crystal  space group  functional  remark  magnetic moment [μ_B/atom]
BaAu2SiS4  I222  r²SCAN+rVV10  -  0.00
Ag2CdSiTe3Se  P1  r²SCAN+rVV10  -  0.00
GdZnSi  P-6m2  r2SCAN  the magnetic order is undecided  2.46
YAlCO  R-3m  HSE06  -  0.00
Pb2ZrS4  Pbam  r2SCAN  -  0.00
W2Si  Fddd  optB86b-vdW  -  0.00
silver(I) perrhenate  I4_1/a  r2SCAN  -  0.00
perovskite LuGaO3  Pnma  r²SCANh  -  0.00